Computed values

HfGaAl₂ (I4/mmm), Cd-on-Al substitution (Cd_Al), 1-in-18 replacement; optPBE-vdW (remark: doubtful: it includes the strain energy of another functional's geometry); ΔE_sub: 1.0 eV
Y3ScO6 (R-3), In substituting for Y, 1 in 12; r²SCAN; ΔE_sub: 5.5 eV
MgAg2SnSe4 (I-4), Cd substituting for Ag (site 2 of 2), 1 in 8; GGA-PBEsol; ΔE_sub: -0.3 eV
WO3 (Pm-3m), Au substituting for W, 1 in 8; r²SCAN+rVV10; ΔE_sub: 12.4 eV
InAl₄BAs₆ (P3m1), Sn-on-As substitution (Sn_As) (site 4 of 6), 1-in-24 replacement; SOGGA (remark: doubtful: it includes the strain energy of another functional's geometry); ΔE_sub: 1.8 eV
AuIn₂ (Fm3̄m), Ag-on-In substitution (Ag_In), 1-in-16 replacement; HSE06 (remark: doubtful); ΔE_sub: 0.5 eV
ordered Si₀.₅Ge₀.₂₅Sn₀.₂₅ (Pmm2), Bi-on-Sn substitution (Bi_Sn) (next to 2 Ge and 2 Sn), 1-in-8 replacement; GGA-PBEsol; ΔE_sub: 0.8 eV
stibnite (Sb₂S₃), Zn-on-Sb substitution (Zn_Sb) (5-fold site), 1-in-16 replacement; rVV10; ΔE_sub: 0.6 eV
CaSb₂ (Fddd), Bi-on-Sb substitution (Bi_Sb) (next to 4 Ca and 8 Sb), 1-in-16 replacement; rev-vdW-DF2 (remark: doubtful: it includes the strain energy of another functional's geometry); ΔE_sub: 0.1 eV
SrCu₂AsSb (P4/nmm), Sn-on-Sb substitution (Sn_Sb), 1-in-8 replacement; GGA-PBEsol; ΔE_sub: 0.5 eV
ZrIBr2 (Cmcm), Se substituting for Br, 1 in 16; r²SCAN+D3(BJ)+SOC (remark: doubtful: it includes the strain energy of another functional's geometry); ΔE_sub: 0.2 eV
P₄N₆O (Pnnm), Sb-on-P substitution (Sb_P) (next to 4 N), 1-in-16 replacement; r²SCAN (remark: doubtful); ΔE_sub: 4.4 eV
In₃Ga₃P₂As₄ (P3m1), Cd-on-In substitution (Cd_In) (next to 4 P), 1-in-9 replacement; r²SCAN+D3(BJ) (remark: doubtful: it includes the strain energy of another functional's geometry); ΔE_sub: 1.0 eV
BaYIn₂ (P4/mmm), Sr-on-Ba substitution (Sr_Ba), 1-in-8 replacement; GGA-PBEsol; ΔE_sub: 0.1 eV
Zn₃Ta₂O₈ (C2/c), Hg-on-Zn substitution (Hg_Zn) (site 2 of 2), 1-in-6 replacement; SevenNet-l3i5 (machine-learned potential); ΔE_sub: 2.8 eV
GeBrAt (P3m1), I-on-At substitution (I_At), 1-in-9 replacement; rVV10; ΔE_sub: -0.4 eV
Ti₅Ga₂Sn (Fmmm), Ge-on-Sn substitution (Ge_Sn), 1-in-4 replacement; LDA (remark: doubtful: it includes the strain energy of another functional's geometry); ΔE_sub: -0.8 eV
Ba2Ga3Al (Fmmm), Zr substituting for Ba (next to 4 Al and 8 Ga), 1 in 8; HSE06; ΔE_sub: 1.6 eV
V2Mn3CoSi2 (R3m), Pt substituting for Co, 1 in 4; HSE06; ΔE_sub: 0.2 eV
MgSnO₂ (Ama2), N-on-O substitution (N_O) (next to 1 Mg and 3 Sn), 1-in-16 replacement; GGA-PBEsol; ΔE_sub: 4.2 eV
HfGeSi₂O₈ (Cmm2), N-on-O substitution (N_O) (next to 1 Ge, 1 Hf and 1 Si), 1-in-16 replacement; GGA-PBEsol; ΔE_sub: 4.8 eV
orthorhombic Cu₂ZnSiS₄, C-on-Si substitution (C_Si), 1-in-4 replacement; optB88-vdW (remark: doubtful: it includes the strain energy of another functional's geometry); ΔE_sub: 4.0 eV
Pd₅Se₄ (P2₁/c), P-on-Se substitution (P_Se) (site 1 of 2), 1-in-16 replacement; GGA-PBEsol; ΔE_sub: 0.1 eV
Bi₂O₂Te (I4/mmm), Pt-on-Bi substitution (Pt_Bi), 1-in-10 replacement; HSE06; ΔE_sub: 0.7 eV